| formula | symmetry | case | method | remark | result |
|---|---|---|---|---|---|
| GaAlPAs | R3m | -3% uniaxial strain along [0001] | PBEsol | - | energy relative to the unstrained structure 8.803 meV/atom; axial stress under uniaxial loading (tensile positive) -4.244 GPa |
| NiBa₃O₄ | I4/mmm | lattice fixed to that of Ba₃PtO₄ | r²SCAN | without LO-TO splitting | highest optical phonon frequency at Γ 524 cm⁻¹ |
| Sn₃ZrSe₈ | P2/m | - | LDA | - | density of states within about 0.4 eV of the Fermi energy 0.263 states/eV per atom |
| BiSAt | P2₁/m | - | r²SCAN | - | volume 38.6 Å^3/atom |
| MgNbRh2 | P4/mmm | - | PBEsol | - | density of states within about 0.2 eV of the Fermi energy 0.874 states/eV per atom; average Fermi velocity 3.784 10⁵ m/s; shear modulus (VRH average) 51.14 GPa; polycrystalline Young's modulus (Hill) 137.5 GPa; C11 188.4 GPa; C12 120.8 GPa |
| TaPt2SSe5 | P3m1 | - | rVV10 | - | volume 22.2 Å^3/atom |
| Mg₂AsP₇ | P1 | (001) biaxial strain, ε = +2% | PBEsol0+SOC | - | calculated electronic band gap 1.68 eV |
| Mg6SeTe5 | R3 | +2% biaxial strain in the (10-10) plane | PET-OMat-S (machine-learned potential) | - | energy relative to the unstrained structure 4.786 meV/atom; average in-plane normal stress (+ tensile, − compressive) 1.142 GPa |
| NbTa₃K₄O₁₂ | Im3̄m | - | vdW-DF2 | doubtful | directionally averaged hole effective mass (harmonic mean) 1.610 m_0 |
| KNaCdSe2 | I-4m2 | - | r²SCAN | - | ρ_calc 3.895 g/cm3; mean distance to the closest neighbouring atom 2.944 Å; a-axis lattice constant 4.459 Å; c-axis lattice parameter 14.26 Å; mean bond length between the Se site and its 4 nearest neighbours 2.754 Å |
| GaAuScLi | F4̄3m | - | r²SCAN | - | isotropic average of the lattice thermal conductivity tensor at 300 K 5.855 W/m·K; Tr(κL)/3 at 300 K with zero isotopic mass variance 5.928 W/m·K |
| Ba2Au | P-3m1 | - | r²SCAN | - | volume 50.5 Å^3/atom |
| HgZn3S4 | Cm | at 2 GPa | HSE06 | - | calculated minimum vertical band gap 2.326 eV |
| Cu₄Al₂Ca | I4/mmm | lattice fixed to that of CaMg₂Cu₄ | HSE06 | - | density of states within about 0.2 eV of the Fermi energy 0.264 states/eV per atom |
| IrYPO | P4/nmm | - | PBEsol | - | lowest zone-center optical phonon frequency (negative if imaginary) 55.43 cm⁻¹; phonon-induced electrical resistivity parallel to the basal plane at 300 K 27.86 μΩ·cm; e-ph resistivity at 300 K (I ∥ c) 692.6 μΩ·cm; λ 0.458; mean free path of electrons at 300 K 5.732 nm |
| PdPtScY | F4̄3m | - | PBEsol | - | density of states within about 0.2 eV of the Fermi energy 0.630 states/eV per atom; average Fermi velocity 5.860 10⁵ m/s; shear modulus (VRH average) 29.93 GPa; polycrystalline Young's modulus (Hill) 83.01 GPa; C11 166.7 GPa; C12 100.3 GPa |